We ran DFT-HSE06 on Ga-site Hf (Hf_Ga) in zinc blende gallium monophosphide (charge -1, spin 1, about C3v symmetry, nucleus: Hf with 4 P at 2.48 to 2.49 Å, part of the defect and with the most spin) (remark: hardly checked against measurements for such a metal; the orbital term is left out, and may be large; the isotropic part lacks core polarization) and found that its hafnium-177 hyperfine interaction tensor eigenvalue closest to zero is -10.8 MHz, its intermediate-magnitude principal value of the ¹⁷⁷Hf hyperfine tensor is -10.8 MHz and its ¹⁷⁷Hf HFC principal value A_ii (greatest in magnitude) is -13.0 MHz.
When the Y–Nb complex (Y_Hf–Nb_Hf) in monoclinic hafnium(IV) oxide [P2₁/c] (charge +1, spin 1/2, about C1 symmetry, nucleus: Hf with 7 O at 2.06 to 2.18 Å, 2.16 Å from the atom with the most spin) is calculated with DFT-HSE06 (remark: the isotropic part lacks core polarization), the hafnium-177 hyperfine interaction tensor eigenvalue closest to zero is -16.0 MHz, the intermediate-magnitude principal value of the ¹⁷⁷Hf hyperfine tensor is -17.3 MHz and the ¹⁷⁷Hf HFC principal value A_ii (greatest in magnitude) is -18.7 MHz.